DFT results

gaseous In(dmp)⁺, doublet, cation of: (3-dimethylaminopropyl)indium
functional: ωB97X-D3(BJ)
E_ZPE: 4.580 eV

gaseous Sn(NEtMe)3, name: tris(ethylmethylamido)tin
functional: ωB97X-D3(BJ)
E_ZPE: 9.035 eV

gaseous TaCl3, name: tantalum trichloride
functional: ωB97X-D3(BJ)
remark: a ground state's spin is unsure
E_ZPE: 0.088 eV

gaseous Ge(SiCl3)Cl3⁺, doublet, cation of: trichloro(trichlorosilyl)germane
functional: ωB97X-D3(BJ)
E_ZPE: 0.299 eV
lowest vibrational frequency in the harmonic approximation: 31 cm⁻¹
harmonic wavenumber of the highest-frequency mode: 706 cm⁻¹

gaseous Si(nPr)F2⁺, singlet, cation of: difluoro(propyl)silicon
functional: ωB97X-D3(BJ)
E_ZPE: 2.750 eV

gaseous CF3CH=CHCF3⁻, doublet, anion of: (E)-1,1,1,4,4,4-hexafluoro-2-butene
functional: ωB97X-D3(BJ)
E_ZPE: 1.573 eV

gaseous V(OH), name: hydroxovanadium
functional: ωB97X-D3(BJ)
E_ZPE: 0.318 eV

gaseous NiOF⁺, quintet, cation of: fluorooxonickel
functional: ωB97X-D3(BJ)
remark: a ground state's spin is unsure
E_ZPE: 0.076 eV

gaseous TiCpBr3, name: tribromo(cyclopentadienyl)titanium
functional: ωB97X-D3(BJ)
E_ZPE: 2.435 eV

gaseous InFCl2⁻, doublet, anion of: dichlorofluoroindium
functional: ωB97X-D3(BJ)
E_ZPE: 0.087 eV

gaseous Zr(NCO)(OMe)3⁺, doublet, cation of: (isocyanato)trimethoxozirconium
functional: ωB97X-D3(BJ)
E_ZPE: 3.693 eV

gaseous IrCp(CO)(py), name: carbonyl(cyclopentadienyl)(pyridine)iridium
functional: ωB97X-D3(BJ)
E_ZPE: 5.046 eV

gaseous AlH(NMe3)⁺, doublet, cation of: hydrido(trimethylamine)aluminium
functional: ωB97X-D3(BJ)
E_ZPE: 3.535 eV

gaseous Al(allyl)3⁻, doublet, rearranged, anion of: tris(allyl)aluminium
functional: ωB97X-D3(BJ)
E_ZPE: 5.605 eV

gaseous SiMe3Cl⁺, doublet, cation of: chlorotrimethylsilane
functional: ωB97X-D3(BJ)
E_ZPE: 3.000 eV

gaseous Co(CO)(NO)(NCMe)⁺, doublet, cation of: (acetonitrile)(carbonyl)(nitrosyl)cobalt
functional: ωB97X-D3(BJ)
E_ZPE: 1.687 eV